First-principles data

CdRbF3 (Pm-3m), lattice fixed to that of RbZnF3; r2SCAN+D4 (remark: without LO-TO splitting); highest Γ-point phonon frequency 675 1/cm
Al2In3BAs6 (Cm); DFT (PBE); atomic volume 25 Å^3/atom
orthorhombic ZnGeN2; DFT (PBE); hole effective mass mh* harmonically averaged over directions 0.447 m₀
CSiO4 (P321); DFT-LDA; calculated E_gap 5.7 eV